DFT results

r2SCAN+rVV10 gives a zero-bias MIM junction of FE ZrO₂(111) (Pca2_1) with Ru(0001) on both sides (6 cation planes thick, hcp Ru strained to fit the film, abrupt single-domain model, polarization counted from cubic fluorite, polarized from bottom to top, with one O vacancy just above cation plane 5 from the bottom (by its place in the cubic fluorite), on a site that is fourfold in the bulk, one per 46 Å², neutral cell, planes counted from the interface that the polarization points away from) (remark: not checked against measurements) a ΔE_band relative to EF at cation plane no. 1 (defective − defect-free) of -0.09 eV, a ΔE_band relative to EF at cation plane no. 2 (defective − defect-free) of -0.24 eV, a ΔE_band relative to EF at cation plane no. 3 (defective − defect-free) of -0.43 eV, a ΔE_band relative to EF at cation plane no. 4 (defective − defect-free) of -0.66 eV, a ΔE_band relative to EF at cation plane no. 5 (defective − defect-free) of -0.46 eV and a ΔE_band relative to EF at cation plane no. 6 (defective − defect-free) of -0.10 eV.